First-principles data

* AgCo3N (111) surface (#221): r2SCAN meta-GGA E_vac − E_F 4.97 eV
* PdTe5 (110) surface (#10): r2SCAN meta-GGA E_vac − E_F 4.85 eV